{"formula": "rhombohedral Al4Te3", "sg": "R-3m, no. 166", "xc": "DFT (PBEsol)", "electronic DOS in a window of about ±0.2 eV centered on the Fermi energy [states/eV per atom]": 0.370}
{"formula": "cubic Fe3Co", "sg": "Pm-3m, no. 221", "case": "at the lattice parameters of Fe3Pt", "xc": "revPBE", "electronic DOS in a window of about ±0.2 eV centered on the Fermi energy [states/eV per atom]": 1.323, "spin polarization near the Fermi level [%]": -77.41, "maximum local spin moment [μB]": 2.802}